With r2SCAN, we obtain for C on N's site with added H near the interface of Al2O3 on GaN(0001) (1.5 Å into the GaN from interface 1, the Ga face, (0001), of GaN against Al2O3) (remark: one site in one model; its depth differs with its charge; not checked against measurements) a dissociation energy to interstitial H 5.1 Å inside the GaN, Fermi level at the middle of the GaN band gap of 1.57 eV and a binding energy (positive if bound) relative to interstitial H 5.1 Å into the GaN, Fermi level at the CBM of GaN of 1.35 eV.